Formula & Space group & Case & Theory & Remark & Result \\
\hline
Sr2Zn2GeSn & P-6m2 & - & HSE06 & - & density of states within about 0.4 eV of the Fermi level 0.215 states/eV per atom \\
Rh8Pt3 & C2/m & - & rSCAN & - & density of states within about 0.4 eV of the Fermi level 1.481 states/eV per atom \\
CaPd2O4 & I4_1/a & point defect Ca(Pd) (q = 0), 28 atoms per supercell & PBEsol & doubtful: it relaxed to a cell whose proportions differ from the given one's by over 8% & density of states within about 0.4 eV of the Fermi level 0.809 states/eV per atom \\
Ti3Nb3Al10 & Cmmm & point defect v(Ti) (q = 0) (next to 8 Al and 4 Ti), 32 atoms per supercell & HISS & - & density of states within about 0.4 eV of the Fermi level 0.353 states/eV per atom \\
B2 cobalt aluminide & Pm-3m & - & OFR2 & - & density of states within about 0.4 eV of the Fermi level 0.487 states/eV per atom \\
Nb14VSn & P4/mmm & - & r2SCAN & - & density of states within about 0.4 eV of the Fermi level 1.108 states/eV per atom \\
Ni4Cu3Zn & I4/mmm & - & HSEsol & - & density of states within about 0.4 eV of the Fermi level 0.471 states/eV per atom \\
Ni2In-type MnCoGe & - & point defect Ga(Co), substituted fraction x = 1/12 & GAM & - & density of states within about 0.4 eV of the Fermi level 0.673 states/eV per atom; spin polarisation near the Fermi level -38.56 %; net spin moment of the cell 50.43 μB; largest spin moment on one atom 3.520 μB \\
Ti10Ge3Si3 & P-62m & point defect v(Ti) (q = 0) (5-fold site), 32 atoms per supercell & PBEsol & - & density of states within about 0.4 eV of the Fermi level 0.725 states/eV per atom \\
ScCu2Si & Cmcm & - & HSE06 & - & density of states within about 0.4 eV of the Fermi level 0.343 states/eV per atom \\
AgCu2Al4 & I4mm & Mn substituting for Cu (next to 8 Al and 4 Cu), 1 in 10 & r2SCAN & - & density of states within about 0.4 eV of the Fermi level 0.361 states/eV per atom; spin polarisation near the Fermi level -4.90 %; net spin moment of the cell 3.47 μB; largest spin moment on one atom 3.300 μB \\
Zr14VNi12Al3 & P4/m & - & HSE06 & - & density of states within about 0.4 eV of the Fermi level 0.521 states/eV per atom; spin polarisation near the Fermi level 0.06 %; largest spin moment on one atom 2.760 μB \\